Computed values

Co2Sc3Ge7 (Cmmm, orthorhombic) by r²SCAN → elastic modulus c44 25.3 GPa, elastic modulus c55 47.9 GPa, elastic modulus c66 30.6 GPa
Mn3K2O7 (P-1, triclinic) by r2SCAN+U shifted to the HSE06 gap → E_onset (direct absorption, α = 1/μm) 3.46 eV, calculated E_onset − E_g 0.06 eV, E_onset (direct absorption, α = 10/μm) 3.98 eV, optical absorption coefficient for vertical transitions at a wavelength of 589 nm 0.00 per μm, theoretical maximum power conversion efficiency of a 0.5 μm thick solar cell from direct absorption 1.4 %
K3Na2TlCl6 (C2/m) by r2SCAN+rVV10 → chlorine 3p band centre (filled states only, valence band top at zero) -1.70 eV
NH4AmHP3O10 (P-1, triclinic) by r2SCAN+rVV10 → spin splitting between the valence band edges 2.15 eV, absolute difference between majority- and minority-spin CBM energies 2.58 eV
Sr2Ba2P2O (I4/mmm, tetragonal) by r2SCAN+rVV10 shifted to the HSE06 gap → calculated E_onset − E_g 0.02 eV, E_onset (direct absorption, α = 10/μm) 2.84 eV, optical absorption coefficient for vertical transitions at a wavelength of 589 nm 5.1 per μm, theoretical maximum power conversion efficiency of a 0.5 μm thick solar cell from direct absorption 31.6 %
CuLaCaTe3 (Cmcm, orthorhombic) by r2SCAN+rVV10 → a-axis electron effective mass 0.37 m0, m_e*[001] 1.1 m0, b-axis electron effective mass 1.4 m0
AlPt3Mg2 (P-3m1, trigonal) by r²SCAN → formation energy -0.95 eV per atom
Pd4MnMg2Sb (R-3m, rhombohedral) by r²SCAN (remark: metallic, and in good metals electrons carry most of the heat) → B/G 3.15, speed of sound (longitudinal) 4.52 km s⁻¹, shear-wave speed c_s 2.13 km s⁻¹, mean sound velocity v_m 2.40 km s⁻¹, θ_D 283 K, amorphous limit of the lattice thermal conductivity 0.76 W m⁻¹ K⁻¹
WTa3 (Cmcm, orthorhombic) by r²SCAN → spectral width of the hyperbolic regime 0.00 eV, interband ε_2 averaged over 800–2500 nm 23
RhCoGe (P4/nmm, tetragonal) by r²SCAN → worst-axis ρ_0λ 41.7 ×10⁻¹⁶ Ω m², spin polarization of the current 42 %
C20H14S2 (P-1, triclinic) by r2SCAN+rVV10 → electron effective mass m* 9.30 m0
TlCsGeSeS2 (C2/m, monoclinic) by r2SCAN+rVV10 shifted to the HSE06 gap → calculated E_onset − E_g 0.37 eV, E_onset (direct absorption, α = 10/μm) 3.01 eV, optical absorption coefficient for vertical transitions at a wavelength of 589 nm 0.00 per μm, theoretical maximum power conversion efficiency of a 0.5 μm thick solar cell from direct absorption 5.5 %
CrFeRuGe (F-43m) by r²SCAN → Re(ε) at 633 nm 17, ε″(633 nm) 35
A15 Nb3Si by r²SCAN → CIELAB lightness 80, CIELAB red-green coordinate a* -2, CIE 1976 b* coordinate 4, chroma in the CIE L*a*b* colour space 5
Be3ZnTe4 (P-43m, cubic) by r²SCAN → bulk modulus K 57 GPa
MoV11 (Immm, orthorhombic) by r²SCAN → calculated energy band gap 0.00 eV
ZnSrBa (I4mm, tetragonal) by r²SCAN → magnetic moment at the Sr site 0.03 μ_B, magnetic moment at the Zn site 0.04 μ_B
SnCu4Mg (F-43m, cubic) by r²SCAN → CIELAB lightness 89, CIELAB red-green coordinate a* -1, CIE 1976 b* coordinate 5, chroma in the CIE L*a*b* colour space 5
AgRh5Mg6 (Cmmm, orthorhombic) by r²SCAN → mean atomic volume 15.1 A^3/atom
Bi2InNaRb2 (Ibam, orthorhombic) by r2SCAN+rVV10 → Rb 4p orbital occupancy per atom 6.0, rubidium 4p band centre (filled states only, valence band top at zero) -12.20 eV, In 5s orbital occupancy per atom 1.2, indium 5s band centre (filled states only, valence band top at zero) -5.16 eV, In 5p orbital occupancy per atom 1.9, Bi 6s orbital occupancy per atom 1.7
Pd8SiBi2 (C2/m, monoclinic) by r²SCAN → imaginary dielectric function ε_2 (interband only) at 0.5 eV 75, imaginary dielectric function ε_2 (interband only) at 0.75 eV 48, imaginary dielectric function ε_2 (interband only) at 1 eV 37, imaginary dielectric function ε_2 (interband only) at 1.25 eV 29, imaginary dielectric function ε_2 (interband only) at 1.5 eV 24, imaginary dielectric function ε_2 (interband only) at 2 eV 17
La2Au3ZnSi4 (P-4m2) by r²SCAN → reflectivity at 450 nm 53 %, reflectivity at 550 nm 51 %, reflectivity at 633 nm 49 %, reflectivity at 650 nm 49 %
Ru2YGe2 (I4/mmm, tetragonal) by r²SCAN → mean Bader effective charge Q_B of Y 1.80 e, mean Bader effective charge Q_B of Ru -0.69 e, mean Bader effective charge Q_B of Ge -0.21 e
GeAsTe3 (P-31m, trigonal) by r2SCAN+rVV10 shifted to the HSE06 gap → n(E ⊥ c) at 589 nm 5.14, refractive index for 589 nm light polarised parallel to the c-axis 4.86
In4Ti8CN3 (P-3m1, trigonal) by r²SCAN → bare conduction-electron plasma energy E_p 2.84 eV, minimum unscreened ħω_p over polarizations 1.97 eV, ħω of the lowest plasmon 14.37 eV, solar absorptance α_s (opaque) 47 %, T_vis of a 10 nm film 22 %, spectral width of the hyperbolic regime 0.00 eV
ZrLi2K2Se4 (C2/m, monoclinic) by r²SCAN → E_hull 0.0 meV/atom, crystal binding energy relative to isolated atoms 3.84 eV per atom, ρ 3.76 g/cm3
Ca2NaCl5 (Cmcm, orthorhombic) by r2SCAN+rVV10 → Cl 3p orbital occupancy per atom 5.8, chlorine 3p band centre (filled states only, valence band top at zero) -1.23 eV
MnCoO3 (C2/m, monoclinic) by r2SCAN+U shifted to the HSE06 gap → calculated E_onset − E_g 0.18 eV, E_onset (direct absorption, α = 10/μm) 2.50 eV, optical absorption coefficient for vertical transitions at a wavelength of 589 nm 1.9 per μm, theoretical maximum power conversion efficiency of a 0.5 μm thick solar cell from direct absorption 18.9 %
RbZnScF6 (Imma) by r²SCAN → mean Bader effective charge Q_B of Rb 0.94 e, mean Bader effective charge Q_B of Zn 1.53 e, mean Bader effective charge Q_B of Sc 2.25 e, mean Bader effective charge Q_B of F -0.79 e
LaBaON (Pmc21, orthorhombic) by r²SCAN → formation energy -2.04 eV per atom
Zn4TiSc5 (P4/mmm, tetragonal) by r²SCAN → Sc 3d orbital occupancy per atom 2.1, band center ε_3d − E_F of occupied Sc states -1.42 eV, Ti 3d orbital occupancy per atom 2.9, band center ε_3d − E_F of occupied Ti states -0.82 eV, Zn 3d orbital occupancy per atom 9.9, band center ε_3d − E_F of occupied Zn states -7.23 eV
SbPO2F6 (P-1, triclinic) by r2SCAN+rVV10 → elastic modulus c44 8.9 GPa, elastic modulus c55 9.7 GPa, elastic modulus c66 5.8 GPa, elastic modulus c14 0.6 GPa, elastic modulus c15 -3.8 GPa, elastic modulus c16 -0.8 GPa